CuSbOSe (Pmc21) by r²SCAN => energy above hull 56 meV/atom, cohesive energy 3.60 eV/atom, density 6.27 g/cm³, formation energy with spin-orbit coupling -0.643 eV/atom
YNi2Ga2 (I4/mmm, #139) by r²SCAN => field gradient Vzz (Ga) -2.17 ×10²¹ V/m², field gradient's asymmetry (Ga) 0.00, quadrupole coupling size (Ga) 8.97 MHz, highest NQR line (Ga) 4.48 MHz
SrCu2Zn2 (I4/mmm) by r²SCAN => unscreened plasma energy of free electrons 6.14 eV, least unscreened plasma energy over polarisations 5.08 eV, lowest plasmon 11.06 eV, plasmonic quality −ε1/ε2 at 633 nm 1.6, sunlight absorbed by an opaque piece 23 %, daylight through a 10 nm film 35 %
La2OSe2 (Ibam, #72) by r²SCAN => mean Bader charge (La) 1.97 e, mean Bader charge (O) -1.35 e, mean Bader charge (Se) -1.29 e
PaRuV2O8 (Cmmm, #65) by r2SCAN+U => nearest neighbours (V–O) 1.88 Å, nearest neighbours (Ru–O) 2.01 Å, nearest neighbours (Pa–O) 2.11 Å
CaAg2TeS4 (Imma, #74) by r²SCAN => colour CIELAB (L*) 75, colour CIELAB (a*) -4, colour CIELAB (b*) -6, colour CIELAB (C*) 7
Sc2Co4GaGe3 (P-4m2, #115) by r²SCAN => resistivity times mean free path along worst axis 29.5 ×10⁻¹⁶ Ω m²
CaLa4Pt4 (I4/m, #87) by r²SCAN => shear modulus 21.0 GPa, Young's modulus 55.4 GPa, Poisson ratio 0.32, density 8.59 g/cm³, hydrostatic bulk modulus 50.1 GPa, universal anisotropy index 0.77
Zr7Pt3 (P63mc, #186) by r²SCAN => nearest neighbours (Zr–Pt) 2.69 Å
Ti2Rh2Cu2InAl (P-4m2) by r²SCAN => reflectance (450 nm) 46 %, reflectance (550 nm) 49 %, reflectance (633 nm) 52 %, reflectance (650 nm) 53 %
UNpO5 (C2/c, #15) by r2SCAN+U => electrons per atom (filled shells, Np 5f) 3.6, band centre from the valence band top (filled shells, Np 5f) -1.94 eV, electrons per atom (filled shells, O 2p) 4.5, band centre from the valence band top (filled shells, O 2p) -3.43 eV
Na3Cr2ZrSe6 (C2/m, #12) by r²SCAN => nearest neighbours (Cr–Se) 2.60 Å, nearest neighbours (Zr–Se) 2.68 Å, nearest neighbours (Na–Se) 2.92 Å
Cs3NbF8 (P63mc, #186) by r²SCAN => energy of formation -3.31 eV per atom
Y2ScZnC (P4/mmm, #123) by r²SCAN => wavelength (dip in reflectance) 610 nm, reflectance (dip in reflectance) 37 %
WAl12 (Im-3) by r²SCAN => elastic constant (C11) 183 GPa, elastic constant (C12) 53.5 GPa, elastic constant (C44) 63.6 GPa
BaPdGe2 (Pmmn, #59) by r²SCAN (remark: metallic, and in good metals electrons carry most of the heat) => bulk over shear modulus 2.78, longitudinal sound speed 3.60 km/s, transverse sound speed 1.78 km/s, mean sound speed 2.00 km/s, Debye temperature 205 K, minimum lattice thermal conductivity 0.48 W/(m K)